Computed values

DFT-HSE06 predicts that triclinic Ga3AlTe6 (P1) (remark: doubtful: it includes the strain energy of another functional's geometry) has an energy of mixing from Al2Te3 and Ga2Te3 in the Imm2 structure of 0.373 meV/atom. DFT-HSE06 gives rhombohedral GaYN2 (R3m) (on the lattice of ScGaN2) a calculated smallest direct gap of 3.033 eV. DFT-r2SCAN gives cubic AlZnMgCa (F-43m) (at 1.5 GPa) a lattice constant a of 6.890 Å, a density of 3.183 g/cm³ and a mean distance to the nearest neighbour of 2.984 Å. DFT-HSE06 gives Au2CdI4 (P-42m) (on the lattice of Ag2CdI4) a mean distance to the nearest neighbour of 2.829 Å and a mean distance from the Au site to its 4 nearest neighbours of 2.827 Å.